Computed values

Task: estimate the transition-state theory on r²SCAN+rVV10 (no better than guessing on published processes) result for the initial uptake of HfCl4 after the inhibitor pyridine (100 Pa; a layer with a one-molecule gap in each cell wherever it stays) on bare Cu(111) versus β-Si3N4(0001) with 6.0 OH and 6.0 NH per nm² (precursor at 10 Pa) (remark: this method missed its lab check on sticking probabilities; first steps on ideal surfaces, not a film's selectivity; the limits are for a further step that takes 1 s or no time; the slab has a lower form; this approach missed its lab check on selectivity; uptake on Cu(111) is rough; uptake on hydroxylated Si3N4 may be too low).
Answer: lower bound of log10 of the Cu(111)-to-hydroxylated-Si3N4 uptake-rate ratio at 150 °C -7.9, lower bound of log10 of the Cu(111)-to-hydroxylated-Si3N4 uptake-rate ratio at 250 °C -9.4, lower bound of log10 of the Cu(111)-to-hydroxylated-Si3N4 uptake-rate ratio at 350 °C -0.9, log₁₀ of uptake rate on Cu(111) over hydroxylated Si3N4 (upper limit, 150 °C) 6.8, log₁₀ of uptake rate on Cu(111) over hydroxylated Si3N4 (upper limit, 250 °C) 6.5 and log₁₀ of uptake rate on Cu(111) over hydroxylated Si3N4 (upper limit, 350 °C) 6.2